DFT results

Calculations on polar orthorhombic (Pca21) Hf0.5Zr0.5O2 with Mg on 6.25% of the cation sites and compensating vacancies on 3.12% of the O sites ((111) film at 0% biaxial strain, one quasi-random Hf15Zr15Mg2O62 cell, single domain, axis 1 the long one and 3 along the polarization as counted from fluorite) with r2SCAN+rVV10 (remark: not checked against measurements) yield a piezoelectric constant d33,f of a clamped film (along its normal) of -0.36 pm/V.
Calculations on a free pair of neutral beryllium and scandium atoms (collision: head-on, energy: CM frame, electronic state: lowest found) with scalar-relativistic LDA (remark: not checked against measurements) yield a distance of closest approach (at 1000 eV) of 0.2809 Å and a distance of closest approach (at 3000 eV) of 0.1592 Å.
Calculations on the reaction in which H₂O₂ oxidizes the Si-Si bond of the silicon model cluster SiH₂(OH)-SiH₂SiH₃ in water (3 additional explicit water molecules, 1 M etchant, stepwise oxidation) with ωB97M-V/C-PCM//B3LYP-D4 (remark: this method missed its lab check) yield a Gibbs energy barrier at 25 °C (largest rise from the reactants or any minimum reached first) of 107.9 kJ/mol and a log10 of the Eyring rate per bond in s⁻¹ (25 °C, 1 mol/L of etchant) of -6.1.
With harmonic transition-state theory on r2SCAN+rVV10//rev-vdW-DF2, we obtain for dissociation of adsorbed Al(CH₃)₂ClI into Al(CH₃)₂I* and Cl* on Al-terminated Al₃Ti(110) (remark: the same calculation in rev-vdW-DF2 missed its lab check on barriers; a lower path, on which other bonds change too, may exist) a log10 of the forward rate constant in s⁻¹ (200 °C) of 4.7, a log10 of the forward rate constant in s⁻¹ (300 °C) of 6.2 and a log10 of the forward rate constant in s⁻¹ (400 °C) of 7.2.
With ωB97M-V//ωB97X-D3(BJ), we obtain for the gas-phase dissociation tBuI⁻ (in loosely held pieces) → CH3CICH3 + CH3⁻ (parent molecule: tert-butyl iodide) (remark: not checked against measurements) a dissociation energy at 0 K of 4.58 eV.
Calculations on Cl-adsorbed monolayer MoS₂ at a coverage of 2.9 Cl nm⁻² (1.40 nm^2 surface supercell) with r2SCAN+rVV10 (remark: a rebuilt layer, which a real surface needn't reach; this coverage is unstable against its neighbours, or a lower structure was missed) yield a mean Bader charge before the modification (surface Mo bonded to 1 Cl of the added atoms) of 1.33 e, a mean Bader charge after the modification (surface Mo bonded to 1 Cl of the added atoms) of 1.41 e, a mean length of the intact back bonds to S before the modification (surface Mo bonded to 1 Cl of the added atoms) of 2.403 Å and a mean length of the intact back bonds to S after the modification (surface Mo bonded to 1 Cl of the added atoms) of 2.393 Å.
With HSE06-D3(BJ)//r2SCAN+rVV10, we obtain for a full inhibitor layer of butanethiol (bound by BuSH + OH* → C4H9S* + H2O) on Cu₂O(100) surface bearing 5.6 bridging OH groups per nm², representing the native oxide of copper (1.43 nm² slab cell, inhibitor loading 5.6 molecules/nm²) (remark: r2SCAN+rVV10 missed its lab check on layers' densities and losses) a mean reaction energy per molecule of -1.57 eV and a reaction energy of putting back the most weakly held molecule of -1.73 eV.
With r2SCAN on HSE06 geometries, we obtain for F on O's site next to a vacancy of O in monoclinic HfO2 [P21/c] (charge 0, spin 1/2, on the O site with 4 Hf at a mean 2.20 Å and the O site with 3 Hf at a mean 2.08 Å, about C1 symmetry, nucleus: Hf with 6 O at 2.08 to 2.23 Å, 3.28 Å from the atom with the most spin) (remark: hardly checked against measurements for such a metal; the orbital term is left out, and may be large; the isotropic part lacks core polarization) an isotropic ¹⁷⁷Hf hyperfine coupling a of -27.9 MHz and an axial ¹⁷⁷Hf hyperfine coupling b (A∥ = a + 2b) of 6.08 MHz.
With r2SCAN+rVV10, we obtain for 1,2,4-triazole adsorbed on amorphous SiO2 with 4.1 F per nm² (intact molecule, surface coverage 0.69 nm^-2) (remark: one small patch, and a learned potential made the glass; the surface is metastable, as it has a lower form) a shortest bond from adsorbate N to surface Si of 2.03 Å, a largest change in C-N bond length on adsorption of -0.015 Å, a largest change in C-H bond length on adsorption of -0.003 Å and a largest change in N-N bond length on adsorption of 0.003 Å.
Calculations on one H2O molecule in amorphous Si4O5N2 (at one cell's bottleneck, in a ring of 8 Si, 3 N and 5 O atoms, centred 2.07 Å from the nearest atom of the undisturbed glass, closest contact H to O 1.73 Å) with r2SCAN+rVV10 (remark: not checked against measurements; a learned potential made the glass; for the intact gas, which may also react with the glass; a lower path may be missing) yield a barrier to permeation (highest point of the easiest path through the glass, relative to the free gas) of 0.93 eV, a barrier to diffusion (highest point of the easiest path through the glass, relative to the lowest site) of 1.63 eV and a zero-point correction to the barrier to permeation of 0.13 eV.
With r2SCAN+rVV10, we obtain for the reaction Cl(g) → Cl(surface) on Cl adsorbed on clean Cu(110), coverage 11.2 nm⁻² (0.72 nm^2 surface supercell) (remark: this method missed its lab check; a rebuilt layer, which a real surface needn't reach) a mean reaction energy (from zero up to this coverage) of -3.30 eV.
With ωB97X-D3(BJ), we obtain for the gas-phase reaction HfI4 + cyclo[NHSiH2NHSiH2] → Hf(NHSiH2NHSiH2I)I3 (second reactant: a molecular model of a silazane ring of two Si; surface modeled: silicon nitride) (remark: the new group bends back onto the metal, which a surface may not allow; a structure keeps a stray imaginary mode) a reaction entropy at 298 K and 1 bar of -158.8 J/(mol K) and a zero-point contribution to the reaction enthalpy of 7.0 kJ/mol.
Calculations on decomposition of adsorbed CH₂C to adsorbed CH₂ and adsorbed atomic carbon on the Ru(101̄1) surface with harmonic transition-state theory on r2SCAN+rVV10//rev-vdW-DF2 (remark: the same calculation in rev-vdW-DF2 missed its lab check on barriers) yield a log10 of the forward rate constant in s⁻¹ (200 °C) of 2.2, a log10 of the forward rate constant in s⁻¹ (300 °C) of 4.2, a log10 of the forward rate constant in s⁻¹ (400 °C) of 5.6 and a log10 of the backward rate constant in s⁻¹ (300 °C, per site at unit coverages) of -1.8.
With ωB97M-V/C-PCM//B3LYP-D4, we obtain for the aqueous In(OH)F(H₂O)-NHIn(OH)₂(H₂O) + HF + H₃O⁺ reaction (In–N cleavage, InN cluster model) (via initial addition of the incoming ligand to the metal, 1 M etchant as a preformed complex, 3 added explicit waters) (remark: this method missed its lab check; the change with temperature is unreliable; the metal has fewer neighbors than in many solids, so may react far more easily than its film; the metal may hold too few waters; ωB97M-V's barriers on metals are below measured ones; forms with a further bridge, which can be much lower, were left out) a log10 of the Eyring rate per bond in s⁻¹ (80 °C, 1 mol/L of preassociated etchant) of 0.0.
With DFT (r2SCAN), we obtain for a Sn-on-Al substitution (Sn_Al) in wurtzite AlN (q = +1) a Bader charge of N (mean over 3 atoms 2.0 Å from the defect's centre) of -2.12 e, a Bader charge of N (one atom 2.1 Å from the defect's centre) of -2.13 e, a Bader charge of N (one atom 3.0 Å from the defect's centre) of -2.39 e, a Bader charge of Al (mean over 3 atoms 3.1 Å from the defect's centre) of 2.40 e and a Bader charge of Al (mean over 7 atoms 3.2 Å from the defect's centre) of 2.40 e.
Calculations on two H at a single O vacancy site in Ga₂O₃ in the amorphous phase (averaged across sites) with hybrid DFT (HSE06) (remark: a learned potential made the glass; not checked against measurements) yield a lowest single-hop barrier (charge 0, from two H on metals to H2) of 1.42 eV, a lowest single-hop barrier (charge 0, H moves among the metals) of 0.87 eV and a lowest single-hop barrier (charge 0, from two H on metals to one H on metal and a hydroxyl) of 1.39 eV.